DFT results

crystal	space group	system	theory	remark	formation energy E$_{f}$ [eV]
Sb2Se	P-3m1	neutral Se vacancy (6-fold site), 36-atom cell, Se-rich	HSE06+D3(BJ)	doubtful: it includes the strain energy of another functional's geometry	2.3
TaNb$_{5}$AsP$_{5}$	P1, triclinic	neutral antisite arsenic on the tantalum sublattice (AsTa), relative to the pure elements, supercell of 48 atoms	r2SCAN meta-GGA	-	4.7
Cd$_{4}$AsSe$_{2}$I	I$\bar{4}$2m, tetragonal	neutral antisite iodine on the arsenic sublattice (IAs), relative to the pure elements, supercell of 32 atoms	DFT (PBEsol)	-	1.0
Hf$_{5}$S$_{8}$Se$_{2}$	P3m1, trigonal	neutral selenium monovacancy (VSe) (site 2 of 2), relative to the pure elements, supercell of 45 atoms	rVV10	doubtful	3.4
Rh$_{4}$ZnGe$_{2}$	P4/mmm, tetragonal	neutral rhodium monovacancy (VRh), relative to the pure elements, supercell of 28 atoms	PET-OMat-S (machine-learned potential)	-	1.3
TiIrGe	P$\bar{6}$2c, hexagonal	neutral antisite germanium on the iridium sublattice (GeIr) (10-fold site), relative to the pure elements, supercell of 36 atoms	r2SCAN meta-GGA	-	2.1
Si$_{11}$C$_{3}$	Cm, monoclinic	neutral silicon monovacancy (VSi) (site 6 of 11), C-rich limit, 42-atom supercell	DFT (PBEsol)	doubtful: a label or description may not fit the structure that was computed	0.6
WMo$_{3}$SSe$_{7}$	P3m1, trigonal	neutral selenium self-interstitial (Se$_{\mathrm{i}}$), relative to the pure elements, supercell of 36 atoms	HSE06 hybrid DFT	doubtful: it includes the strain energy of another functional's geometry	2.3
ScPt7	Fm-3m	neutral O interstitial, 32-atom cell, Pt-rich	SevenNet-l3i5 (machine-learned potential)	-	0.5
TaNbRu4Co2	P4/mmm	neutral Ru vacancy, 32-atom cell, from the pure elements	r2SCAN+SOC	doubtful: it includes the strain energy of another functional's geometry	2.4
Pt$_{6}$Ga$_{8}$Si	R$\bar{3}$, rhombohedral	neutral platinum monovacancy (VPt), relative to the pure elements, supercell of 30 atoms	SevenNet-0 (machine-learned potential)	doubtful: it relaxed to a cell whose proportions differ from the given one's by over 8%	1.7
CuGaSnSe$_{4}$	I$\bar{4}$, tetragonal	neutral antisite copper on the gallium sublattice (CuGa), relative to the pure elements, supercell of 35 atoms	rev-vdW-DF2	doubtful: it includes the strain energy of another functional's geometry	1.5
Cd$_{2}$Hg$_{2}$SSe$_{3}$	R3m, rhombohedral	neutral antisite selenium on the sulfur sublattice (SeS), relative to the pure elements, supercell of 32 atoms	revTPSS	doubtful: it includes the strain energy of another functional's geometry	0.0
TaNbP$_{2}$	Pc, monoclinic	neutral phosphorus monovacancy (VP) (next to 1 Nb and 5 Ta), relative to the pure elements, supercell of 32 atoms	HSE06 hybrid DFT	doubtful: it includes the strain energy of another functional's geometry	4.9
Sn4S4Se3Te	Pm	neutral S vacancy (site 3 of 4), 24-atom cell, from the pure elements	r2SCAN+D3(BJ)	-	1.7
BaUO$_{4}$	Pbcm, orthorhombic	neutral interstitial fluorine (F$_{\mathrm{i}}$), relative to the pure elements, supercell of 24 atoms	HSE06 hybrid DFT	doubtful: it includes the strain energy of another functional's geometry	-0.6